Calculated properties

compound; symmetry; method; result
tetragonal K2TeCl4Br2; #139; PET-MAD-S 1.6 (machine-learned potential); E_f -1.39 eV atom⁻¹
tetragonal ScPt2Cd; #123; r2SCAN+SOC; "DOS near E_F (about ±0.2 eV) 0.512 states/eV per atom; mean Fermi speed 4.350 10⁵ m/s"